Computed values

Q: What does r²SCAN give for the (100) ZrTiSn surface (I4/mmm, No. 139) (7.9 Å film)?
A: The density of states within about 0.2 eV of the Fermi energy is 0.843 states/eV per atom and the spin polarization P close to the Fermi level is 3.67 %.

Q: What does r2SCAN+SOC give for the (100) MgLaRhGe2 surface (I-4m2, No. 119) (10.4 Å film)?
A: The density of states within about 0.2 eV of the Fermi energy is 0.565 states/eV per atom.

Q: What does TM give for a nanosheet of ordered HfSe1.25Te0.75 (Pm, No. 6) (2 layers)?
A: The density of states within about 0.2 eV of the Fermi energy is 0.089 states/eV per atom.

Task: estimate the HSE03 result for Zr3ZnO (Cmcm).
Answer: density of states within about 0.2 eV of the Fermi energy 0.511 states/eV per atom

Task: estimate the GGA-PBEsol result for the (10-10) ZrTa2 surface (P63/mmc, No. 194) (9.6 Å film).
Answer: density of states within about 0.2 eV of the Fermi energy 1.300 states/eV per atom

Q: What does LDA give for the (110) surface of Ba2YMoO6 (Fm-3m) (5.9 Å film)?
A: The density of states within about 0.2 eV of the Fermi energy is 0.593 states/eV per atom.

Task: estimate the GGA-PBEsol result for the (110) surface of CoNiCu3Al5 (P4mm) (8.2 Å film).
Answer: density of states within about 0.2 eV of the Fermi energy 0.384 states/eV per atom, spin polarization P close to the Fermi level -6.43 % and maximum local spin moment 0.361 Bohr magnetons

Q: What does AM05 give for the (10-10) La3Pt2CuIn3 surface (P-62m, No. 189) (6.7 Å film) (remark: doubtful)?
A: The density of states within about 0.2 eV of the Fermi energy is 0.633 states/eV per atom.